Simulation summary

At the r2SCAN meta-GGA level, Sc5HfZn6 [Cmmm] shows a resistivity times mean free path along worst axis of 15.7 ×10⁻¹⁶ Ω m² and a spin polarisation of current of -26 %. At the r2SCAN meta-GGA level, TaRuIrPt [Pmmm, No. 47] shows a resistivity times mean free path along worst axis of 15.3 ×10⁻¹⁶ Ω m². According to r2SCAN meta-GGA, LaPdAl₂ [Cmcm, No. 63] has a resistivity times mean free path along worst axis of 24.7 ×10⁻¹⁶ Ω m². At the r2SCAN meta-GGA level, Fe₂AuAl [I4/mmm, No. 139] shows a resistivity times mean free path along worst axis of 12.3 ×10⁻¹⁶ Ω m² and a spin polarisation of current of 54 %. According to r2SCAN meta-GGA, Mg₈CuAg₂ [C2/m, No. 12] has a resistivity times mean free path along worst axis of 16.9 ×10⁻¹⁶ Ω m². At the r2SCAN meta-GGA level, SrLa₄Mg₅ [P4/mmm, No. 123] shows a resistivity times mean free path along worst axis of 32.4 ×10⁻¹⁶ Ω m² and a spin polarisation of current of -2 %. At the r2SCAN meta-GGA level, ScHfAg6 [Pmm2] shows a resistivity times mean free path along worst axis of 21.0 ×10⁻¹⁶ Ω m². According to r2SCAN meta-GGA, V₂Co₂Pd [P4/mbm, No. 127] has a resistivity times mean free path along worst axis of 25.9 ×10⁻¹⁶ Ω m². According to r2SCAN meta-GGA, Y₂Fe₃Ru [P6₃/mmc, No. 194] has a resistivity times mean free path along worst axis of 27.5 ×10⁻¹⁶ Ω m² and a spin polarisation of current of 55 %. According to r2SCAN meta-GGA, Hf₃Co₂Cu [Cmmm, No. 65] has a resistivity times mean free path along worst axis of 17.8 ×10⁻¹⁶ Ω m² and a spin polarisation of current of 64 %. At the r2SCAN meta-GGA level, Ca₃Ag₂Ge₃ [Cmcm, No. 63] shows a resistivity times mean free path along worst axis of 51.9 ×10⁻¹⁶ Ω m². At the r2SCAN meta-GGA level, V₂FePt₈ [C2/m, No. 12] shows a resistivity times mean free path along worst axis of 20.6 ×10⁻¹⁶ Ω m² and a spin polarisation of current of 11 %. According to r2SCAN meta-GGA, NiIr₄ZnGa₂ [P4/mmm, No. 123] has a resistivity times mean free path along worst axis of 16.7 ×10⁻¹⁶ Ω m² and a spin polarisation of current of 49 %. At the r2SCAN meta-GGA level, Ba₂Pt₄Ge₃As [P4̄m2, No. 115] shows a resistivity times mean free path along worst axis of 98.5 ×10⁻¹⁶ Ω m². According to r2SCAN meta-GGA, Rh5Ga2P [Pbam] has a resistivity times mean free path along worst axis of 25.2 ×10⁻¹⁶ Ω m². According to r2SCAN meta-GGA, PuNi3-type ThFe3 [R-3m] has a resistivity times mean free path along worst axis of 16.8 ×10⁻¹⁶ Ω m² and a spin polarisation of current of 16 %.